First-principles data

Q: What does DD-r2SCAN give for the P_O defect in bixbyite In₂O₃ (total magnetization (μB): 1 for q = +4, 0 for q = +3) (remark: it has rearranged away from the named sites; one charge is never the lowest (negative U); one vibration describes it poorly; the host also self-traps holes; such barriers missed their lab check, and real ones can be far lower)?
A: The classical hole capture barrier at charge +3 from the configuration coordinate diagram is 0.27 eV and the Marcus barrier height for hole trapping at the defect with charge +3 is 0.19 eV.

Q: What does DD-PBE0 on HSE06 geometries give for B_Ge–V_Ge in diamond-cubic Ge in Fd3̄m, cubic (at the measured lattice, charge 0, spin 1/2, about Cs symmetry, nucleus: Ge with 4 Ge at 2.45 to 2.46 Å, 6.26 Å from the atom with the most spin, mean of 2 alike) (remark: sensitive to the k-mesh)?
A: The atomic spin population (Voronoi partitioning) is 0.019 electrons.

Task: estimate the transition-state theory on rev-vdW-DF2 with r2SCAN+rVV10's prefactor result for a single F adatom on one-layer WSe₂ (remark: the same calculation in r2SCAN+rVV10 missed its lab check on barriers; only a scale, as the barrier is under 3 kT).
Answer: rate constant k_hop(100 °C) per path, easiest direction 3.9e+11 s⁻¹, rate constant k_hop(250 °C) per path, easiest direction 8e+11 s⁻¹ and rate constant k_hop(400 °C) per path, easiest direction 1.2e+12 s⁻¹

Task: estimate the r2SCAN meta-GGA result for amorphous In_5Si_1O_x (remark: a learned potential made the glass; not checked against measurements).
Answer: share of linked metal-oxygen polyhedra that share a corner 72 %, share of linked metal-oxygen polyhedra that share an edge 27 % and share of linked metal-oxygen polyhedra that share a face 1 %